{"formula": "isolated neutral Zn–Pd atom pair", "case": "lowest electronic state found, relative to the separated-atom limit", "xc": "scalar-relativistic r2SCAN", "remark": "not checked against measurements", "interaction energy (1.3 Å apart) [eV]": 36.22, "interaction energy (1.4 Å apart) [eV]": 22.06, "interaction energy (1.5 Å apart) [eV]": 13.03, "interaction energy (1.6 Å apart) [eV]": 7.298, "interaction energy (1.8 Å apart) [eV]": 1.406, "interaction energy (2 Å apart) [eV]": -0.778}
{"formula": "an isolated pair of neutral Ar and Hf atoms", "case": "lowest electronic state found, relative to the separate atoms", "xc": "scalar-relativistic ωB97M-V", "remark": "not checked against measurements; lacks spin-orbit coupling, which matters here", "interaction energy (1 Å apart) [eV]": 142.3, "interaction energy (1.1 Å apart) [eV]": 95.02, "interaction energy (1.2 Å apart) [eV]": 63.89, "interaction energy (1.3 Å apart) [eV]": 43.75, "interaction energy (1.4 Å apart) [eV]": 30.29, "interaction energy (1.5 Å apart) [eV]": 21.07}
{"formula": "isolated neutral Ge–Zr atom pair", "case": "lowest electronic state found, relative to the separated-atom limit", "xc": "scalar-relativistic ωB97M-V", "remark": "not checked against measurements", "interaction energy (2.2 Å apart) [eV]": -1.629}
{"formula": "isolated neutral V–Bi atom pair", "case": "lowest electronic state found, relative to the separated-atom limit", "xc": "scalar-relativistic MP2", "remark": "not checked against measurements; lacks spin-orbit coupling, which matters here", "interaction energy (1 Å apart) [eV]": 197.5, "interaction energy (1.1 Å apart) [eV]": 132.2, "interaction energy (1.2 Å apart) [eV]": 89.09, "interaction energy (1.3 Å apart) [eV]": 59.57, "interaction energy (1.5 Å apart) [eV]": 25.55, "interaction energy (1.6 Å apart) [eV]": 16.43}
{"formula": "an isolated pair of neutral Mn and Sn atoms", "case": "lowest electronic state found, relative to the separate atoms", "xc": "scalar-relativistic CCSD(T)", "remark": "not checked against measurements; less sure, as one determinant describes the pair poorly", "interaction energy (0.9 Å apart) [eV]": 245.5, "interaction energy (1.2 Å apart) [eV]": 71.28}
{"formula": "isolated neutral Cs–Tl atom pair", "case": "lowest electronic state found, relative to the separated-atom limit", "xc": "scalar-relativistic LDA", "remark": "not checked against measurements; lacks spin-orbit coupling, which matters here", "interaction energy (2 Å apart) [eV]": 8.482, "interaction energy (2.2 Å apart) [eV]": 3.936, "interaction energy (2.4 Å apart) [eV]": 1.570, "interaction energy (2.6 Å apart) [eV]": 0.357, "interaction energy (2.8 Å apart) [eV]": -0.228, "interaction energy (3 Å apart) [eV]": -0.464}
{"formula": "isolated neutral He–Zr atom pair", "case": "lowest electronic state found, relative to the separated-atom limit", "xc": "scalar-relativistic MP2", "remark": "not checked against measurements", "interaction energy (0.07 Å apart) [eV]": 9537.2, "interaction energy (0.1 Å apart) [eV]": 5579.8, "interaction energy (0.125 Å apart) [eV]": 3870.1, "interaction energy (0.15 Å apart) [eV]": 2805.3, "interaction energy (0.2 Å apart) [eV]": 1626.4, "interaction energy (0.25 Å apart) [eV]": 1047.2}
{"formula": "an isolated pair of neutral As and Hf atoms", "case": "lowest electronic state found, relative to the separate atoms", "xc": "scalar-relativistic LDA", "remark": "not checked against measurements", "interaction energy (0.8 Å apart) [eV]": 473.4, "interaction energy (0.9 Å apart) [eV]": 288.7}